* thermal ALD of Rh on Rh(111) from Rh(acac)(CO)2, then CH3CH2I, then H2, doses: 10 Pa for 2 s then 100 Pa for 10 s then 100 Pa for 10 s, with 5 s purges, acac: acetylacetonate: a mean-field microkinetic model on optB88-vdW//rev-vdW-DF2 (worse than guessing on published processes) (remark: this model missed its lab check; the model has no sink for the precursor's carbon, so any that stays limits growth; no sign that the precursor is stable; saturation is unsure, as dense layers rebuild the surface) ALD process window, max. temperature (50–400 °C scanned) 225 °C
* Al₇BN₈ (Cm, No. 8), Zn interstitial defect, atomically ordered alloy: DD-RSH-CAM (remark: a lower state may be missing; the guest may have taken a host atom's site; this method missed its lab check on levels) PL band width W(300 K) for hole capture by the +1 state 0.87 eV
* fluorinated wz-ZnO(10-10) (11.9 F/nm²) with adsorbed HF, not dissociated, surface concentration 0.75E14 cm-2: r2SCAN+rVV10 (remark: the surface is metastable, as it has a lower form; at best metastable, as a reacted form is lower in r2SCAN+rVV10) energy cost of deforming the surface to its adsorbed geometry 0.32 eV, adsorbate distortion energy 0.06 eV, interaction energy of the strained adsorbate and surface in the distortion/interaction analysis -0.99 eV, E_ads,nl (nonlocal dispersion part of the adsorption energy) -0.12 eV, change in zero-point energy upon adsorption 0.08 eV, top harmonic vibrational wavenumber of the adsorbate 3156 cm⁻¹
* gas-phase dissociation Ti(OMe)4 → Ti(OMe)3 + OCH3: r2SCAN-D4//ωB97X-D3(BJ) (remark: not checked against measurements) bond cleavage energy at 0 K 4.05 eV
* dissociation of adsorbed CH₃O into adsorbed HCHO and H on Ir(111): RPBE//rev-vdW-DF2 activation energy from the adsorbed reactant 0.28 eV
* tungsten (W) (Im-3m, No. 229), randomly distributed substitutional Si on W sites, 6.0 defects per 100 lattice sites: GGA-PBEsol r.m.s. atomic displacement √⟨u²⟩ relative to the lattice sites 0.02 Å, largest principal strain against the perfect crystal at equal volume (in any cell, uncertain by up to 2 points) 0.1 %
* Si(111), with one H on each top Si atom, C atom (in C5H3F6O2; bonded to H and 2 C) of reacted hexafluoroacetylacetone (enol) (turned into C5H3F6O2 (with H from the slab, on Si)), coverage 0.87 per nm²: r2SCAN+rVV10 (remark: other products may be lower) bonded C–H distance 1.08 Å, C-C bond length (min) 1.34 Å, maximum C–C bond length 1.49 Å, vertical distance above the highest heavy atom of the adsorbate-free surface 3.3 Å
* Sc-substituted wurtzite AlN (50% cation-site substitution), (0001)-oriented film at -2% biaxial strain, single Al₂₄Sc₂₄N₄₈ special quasirandom structure: r2SCAN+rVV10 (remark: not checked against measurements) unit-cell dimension a 3.317 Å, unit-cell parameter c 5.018 Å